Calculated properties

* Cs2HgCl2F2 [I4/mmm]: r²SCAN+rVV10 VB1–VB2 splitting 0.39 eV
* Li2TlVSe4 [I-42m]: r²SCAN+rVV10 VB1–VB2 splitting 0.51 eV
* orthorhombic K2Nd(NO3)5·2H2O [Fdd2]: DFT-r2SCAN VB1–VB2 splitting 0.00 eV
* monoclinic TlNdBr4 [C2/c]: r²SCAN+rVV10 VB1–VB2 splitting 0.00 eV
* orthorhombic YMoN3 [Pmc21]: DFT-r2SCAN VB1–VB2 splitting 0.77 eV
* Li4ICl3 [Pmn21]: DFT-r2SCAN VB1–VB2 splitting 0.00 eV
* triclinic C12H9F3N2Si [P-1]: r²SCAN+rVV10 VB1–VB2 splitting 0.32 eV
* monoclinic Ba3Be2O5 [P21/c]: DFT-r2SCAN VB1–VB2 splitting 0.04 eV